First-principles data

a-Zn0.77W0.14Ga0.09O1.33 by r2SCAN with HSE06's shift (remark: a learned potential made the glass) -> refractive index at 633 nm 2.030
a-Ge0.19Si0.07Se0.74 by r2SCAN+D3 (remark: a learned potential made the glass) -> formation energy -0.180 eV/atom
a-Hf0.52Zr0.39La0.09O1.96 by DFT-r2SCAN (remark: a learned potential made the glass) -> static dielectric constant 21.4
a-Ge0.32As0.05Se0.63 by DFT-r2SCAN (remark: a learned potential made the glass) -> static dielectric constant 9.39